At the r²SCAN+rVV10 level, orthorhombic AuTlSe (#62) (temperature: 750, phases: both) shows an AIMD crystal volume at 750 K of 28.83 Å^3/atom.